Computed values

A (010) slab of Ba₂Cu₄O₈Y (Cmmm, orthorhombic) was studied in r²SCAN, where its surface energy equals 0.8 J m⁻².
Within r²SCAN, a (010) slab of AuBTi₂ (Cmcm, orthorhombic) is found to have a surface energy of 1.6 J m⁻².
The (311) surface of HgAl2O4 (Fd-3m) was studied in r²SCAN, where its surface energy equals 1.1 J m⁻².
Within r²SCAN, a (210) slab of FeTcTi₂ (P4/mmm, tetragonal) is found to have a surface energy of 2.6 J m⁻².